We ran r²SCAN+rVV10 on dimethylbis(methylcyclopentadienyl)hafnium adsorbed on a full inhibitor layer of aniline (bound by aniline → C6H6N* + ½ H2; 5.4 per nm²) on bare Cu(111) slab (1.48 nm² surface unit cell) (remark: not checked against measurements) and found that its molecular adsorption energy (negative if bound) is -0.52 eV.
When MoO2Cl2 adsorbed on a full inhibitor layer of 1,3-diisopropylimidazol-2-ylidene (bound by IiPr → C9H15N2* + ½ H2; 1.7 per nm²), less one molecule per cell, on bare TiN(100) surface (1.78 nm² surface unit cell) is calculated with optB88-vdW//r²SCAN+rVV10 (remark: not checked against measurements; its electronic state is in doubt), the molecular adsorption energy (negative if bound) is -4.66 eV.
When ZrCl4 adsorbed on a full inhibitor layer of butanethiol (bound by BuSH + OH* → C4H9S* + H2O; 3.3 per nm²) on a-HfO2 with a surface OH coverage of 6.7 per nm² (1.19 nm² surface unit cell) is calculated with optB88-vdW//r²SCAN+rVV10 (remark: not checked against measurements; includes a rearrangement of the surface; one patch of a glass that a learned potential made), the molecular adsorption energy (negative if bound) is -1.57 eV.
When MoCl5 adsorbed on a full inhibitor layer of butylsilane (bound by SiH3(nBu) → SiC4H11* + ½ H2; 4.7 per nm²) on bare W(110) slab (1.48 nm² surface unit cell) is calculated with r²SCAN+rVV10 (remark: not checked against measurements; the adsorbed precursor is ionized, so this holds only at about one per cell), the molecular adsorption energy (negative if bound) is -1.29 eV.
We ran r²SCAN+rVV10 on (cyclopentadienyl)tris(dimethylamido)hafnium adsorbed on α-cristobalite SiO2(101) with 4.9 Cl per nm² (1.63 nm² cell) (remark: not checked against measurements) and found that its molecular adsorption energy (negative if bound) is -0.62 eV.